Computed values

With r2SCAN+rVV10, we obtain for alpha-germanium selenide (T = 600 K) an ω at 50% κ$_{ph}$ accumulation of 49 cm-1 and an ω at 90% κ$_{ph}$ accumulation of 100 cm-1.
Calculations on SrGaGe (P6$_3$/mmc) with r2SCAN meta-GGA yield a Drude plasma energy of 2.9 eV, a r.m.s. band velocity at the Fermi level of 0.48 ×10⁶ m/s, an ω$_{log}$ of 11 meV, a ħω̄_2 of 12 meV, a λ⟨ω²⟩ of 110 meV² and a phonon energy at which the cumulative electron-phonon coupling λ(ω) reaches half its total of 9.3 meV.